Calculated properties

- Si dangling bond (backed by two Ge and one O) with Al in place of the Si near the interface of HfO2/SiO2 on Si0.75Ge0.25(001) strained to Si, 0.4 Å into the Si0.75Ge0.25 from interface 4, the lower (001) face of Si0.75Ge0.25 against SiO2: HISS (remark: one site in one model; a hybrid's energy for a metal is a doubtful reference; not checked against measurements) passivation reaction energy (negative if exothermic) exchanging atoms with fcc Al and Si (Fermi level at mid-gap of Si0.75Ge0.25) -0.81 eV
- aluminum substituting for a threefold-coordinated silicon atom bonded to three nitrogen atoms close to the interface of SiO2 on Si3N4, 2.0 Å into the amorphous Si3N4 from interface 1: HSE (remark: one site in one model; a hybrid's energy for a metal is a doubtful reference; not checked against measurements) passivation reaction energy (negative if exothermic) exchanging atoms with fcc Al and Si (Fermi level at mid-gap of amorphous Si3N4) -0.83 eV
- SiO2 on (001) silicon, Si dangling bond (backed by three Si, a model of the Pb1 centre) with Al in place of the Si near the interface, 0.7 Å into the Si from interface 2: HISS (remark: one site in one model; a hybrid's energy for a metal is a doubtful reference; not checked against measurements) passivation reaction energy (negative if exothermic) exchanging atoms with fcc Al and Si (Fermi level at mid-gap of Si) -0.25 eV